| Compound | Case | Theory | Remark | Result |
|---|---|---|---|---|
| elementary step CH3O* → CH3* + O* on the Al-terminated (110) surface of γ-TiAl | - | harmonic transition-state theory on optB88-vdW//rev-vdW-DF2 | the same calculation in rev-vdW-DF2 missed its lab check on barriers; the program warned about an electronic state | 200 °C forward rate constant, log10(k/s⁻¹) 3.7; 300 °C forward rate constant, log10(k/s⁻¹) 5.5; 400 °C forward rate constant, log10(k/s⁻¹) 6.8 |
| Al_2 cluster on monolayer MoS2 | most stable structure located, not reacted with the substrate | PBEsol | the same calculation in r2SCAN+rVV10 missed its lab check | energy gain per atom on clustering of isolated adatoms (positive if clustering is favorable) 0.26 eV; detachment energy of one atom to an isolated adatom 0.53 eV; energy per atom above the bulk-metal reference 1.89 eV; Eb = (E_slab + n E_atom − E_cluster/slab)/n 1.92 eV |
| an isolated pair of neutral Co and W atoms | lowest electronic state found, relative to the separate atoms | scalar-relativistic Hartree-Fock | not checked against measurements; lacks spin-orbit coupling, which matters here | V(r = 1.6 Å) 12.55 eV; V(r = 1.8 Å) 6.540 eV; V(r = 2 Å) 3.198 eV |
| amorphous In-Ga-Zn oxide (In:Ga:Zn = 2:1:1) | O atom (bonded to 1 In, 1 Ga and 2 Zn; 3.53 Å from the defect) at interstitial H (charge -1; as a hydroxyl; nearest metals Zn at 2.5 Å, Zn at 2.6 Å, In at 2.6 Å, In at 2.8 Å and Ga at 2.8 Å) | HSE06 on r2SCAN geometries | such values missed their lab check; a learned potential made the glass; metals trap two of the electrons, and in HSE06 such forms are almost never as stable as charge +1; includes a lasting rearrangement of the glass | nuclear quadrupole coupling constant C_Q of ¹⁷O 4.47 MHz |